The band of the antisymmetric C-H stretch of CH3 bonded to Si (6 modes per cell) at the reacting site before the step O-SiMe3* + ZnEt2 → O-ZnEt* + SiMe3Et (earlier: SiMe3(NMe2) binds at O-H and loses NMe2 as HNMe2) on α-cristobalite SiO2(101) with 4.9 single silanols per nm² (1.6 nm² cell) was studied in r2SCAN+rVV10 (remark: such values missed their lab check in r2SCAN+rVV10), where its lowest harmonic frequency in the band equals 3089 cm-1, its ω_harm (highest mode of the band) equals 3098 cm-1, its harmonic frequency ω seen with the IR field perpendicular to the surface plane equals 3097 cm-1 and its harmonic IR band position for light polarized parallel to the surface equals 3091 cm-1.